At the LDA level, a (11-20) slab of ZnKP (P-6m2) (12.1 Å film) shows a theoretical energy band gap of 1.05 eV.